First-principles data

At the DFT-LDA level, Ga_{P}^× in GaAlNP (Pmm2, orthorhombic) (calculated in a cell of 32 atoms) shows a density of states within about 0.4 eV of the Fermi level of 0.151 states/eV per atom. At the GGA-PBEsol level, V_{Ti}^× (site 2 of 2) in Hf2NbTi3C6 (C2/m, monoclinic) (calculated in a cell of 24 atoms) shows a density of states within about 0.4 eV of the Fermi level of 0.325 states/eV per atom. According to GGA-PBE, Nb_{Ta} in TiTaAl4 (Amm2, orthorhombic) (1 out of 6) has a density of states within about 0.4 eV of the Fermi level of 0.442 states/eV per atom. According to GGA-PBEsol, TiHfNbC3 (P3m1) has a density of states within about 0.4 eV of the Fermi level of 0.265 states/eV per atom. According to GGA-PBE, Pt2Pd2Te7S (Cm, monoclinic) (closely spaced dopants) has a density of states within about 0.4 eV of the Fermi level of 0.462 states/eV per atom and an interaction energy of the pair (negative for attraction) of -0.115 eV. According to GGA-PBE, Si_{Ni}^× in CoNiSi4 (P4/mmm, tetragonal) (calculated in a cell of 24 atoms) has a density of states within about 0.4 eV of the Fermi level of 0.247 states/eV per atom. According to GGA-PBEsol, Fe_{Ir} in IrCoSi4 (R-3m, rhombohedral) (1 out of 4) has a density of states within about 0.4 eV of the Fermi level of 0.380 states/eV per atom. According to GGA-PBEsol, Zr_{Hf} (next to 4 C and 2 N) in TiHfCN (P4mm, tetragonal) (x_Zr = 25%) has a density of states within about 0.4 eV of the Fermi level of 0.264 states/eV per atom.